DFT results

| Crystal | Space group | Case | Functional | Remark | Result |
|---|---|---|---|---|---|
| amorphous HfO2 with 6.7 OH per nm² | - | reaction SiMe3(NEt2) → SiMe3* + NEt2* (SiMe3(NEt2) = (diethylamino)trimethylsilane), 1.19 nm² cell | optB88-vdW//r2SCAN+rVV10 | r2SCAN+rVV10 missed its lab check on barriers; one patch of a glass that a learned potential made | activation barrier from the adsorbed state 1.66 eV; E<sub>TS</sub> relative to the separated reactants 0.47 eV |
| amorphous SiO2 with 4.1 OH per nm² | - | bis(ethylcyclopentadienyl)ruthenium adsorbed on a full inhibitor layer of (dimethylamino)trimethylsilane (bound by SiMe3(NMe2) + H* → SiC3H9* + C2H7N; 2.8 per nm²), 1.45 nm² cell | ωB97M-V//r2SCAN+rVV10 | not checked against measurements; one patch of a glass that a learned potential made; the slab has a lower form | molecular adsorption energy (negative if bound) -0.78 eV |
| Si<sub>4</sub>O<sub>5</sub>N<sub>2</sub> on Si(001) | - | Si dangling bond (backed by three Si, a centre of the Pb family) near the interface, 0.9 Å into the Si from interface 1, total charge 0, reaction: Si-H + H′2 → Si-H′ + HH′ | HISS | one path at one site in one model; the same calculation in HSE06 missed its lab check | ΔE<sub>IS</sub> relative to a lone neutral passivated DB and H<sub>2</sub> gas 0.48 eV; saddle-point energy measured from the neutral passivated site and a gas-phase H<sub>2</sub> molecule at infinite separation 2.71 eV; E<sub>FS</sub> relative to isolated neutral passivated site + H<sub>2</sub>(g) 0.61 eV |
| AuAl | P21/m | jump of one host Au atom into a neighboring Au vacancy, 3.43 Å jump with fractional vector 0, -1, 0, from the 2e Au site whose nearest neighbor is Al at 2.61 Å to an equivalent one, cell with β = 92° | r2SCAN + a wind-force scattering model | this method missed its lab check; may depend on the cell's size | electron-wind coefficient K = Z*<sub>wind</sub> ρ for current along the jump (negative for a push along the electron flow) -141 μΩ-cm |